First-principles data

compound & space group & expt. & theory & calculated spin-orbit-corrected bandgap Eg [eV] \\
\hline
GaP & F-43m & band gap 2.24 eV (p-type) & HSE06 hybrid DFT & 2.22 \\
CdSiAs2 & I-42d & band gap 1.6 eV & r2SCAN+rVV10 & 1.09 \\